Compound; Space group; Method; Mean atomic volume [Å^3/atom]
AgSb₃; R3̄m; r²SCAN+rVV10; 26